Q: What does PET-OMat-S (machine-learned potential) give for RhCo (space group P3m1)?
A: The energy of formation is 0.06 eV per atom.

Q: What does PET-OMAD-S (machine-learned potential) give for In3P2As (space group C2)?
A: The energy of formation is -0.20 eV per atom.

Task: estimate the HSE result for tetragonal CaMgAu$_{2}$ (space group P4/mmm) (remark: doubtful: it includes the strain energy of another functional's geometry).
Answer: energy of formation -0.64 eV per atom

Q: What does optPBE-vdW give for C14 Laves phase YbCd$_{2}$ (remark: doubtful: it includes the strain energy of another functional's geometry)?
A: The energy of formation is -0.35 eV per atom.